Simulation summary

With r²SCAN, we obtain for an O atom (bonded to 1 In and 2 Ga; 2.86 Å from the defect) at an O vacancy holding one H (charge -1; as H on metal; the missing O was bonded to 1 Ga and 2 Zn; nearest metals Ga at 1.8 Å, Zn at 2.1 Å, Zn at 2.6 Å, In at 2.9 Å and Ga at 3.1 Å) in a-InGaZnO₄ at a low density of 5.53 g/cm³ (remark: not checked against measurements; a learned potential made the glass; the structure isn't a minimum in HSE06; it may ionize in a larger cell; metals trap two of the electrons, and in HSE06 such forms are almost never as stable as charge +1; includes a lasting rearrangement of the glass; without the cell's charged background, about 0.2 eV higher per unit of positive charge; with the core hole its sign may differ) an initial-state O 1s core-level binding energy shift relative to the O average in the defect-free film of 0.17 eV and a change in the atom's initial-state O 1s binding energy on introducing the defect of 0.25 eV.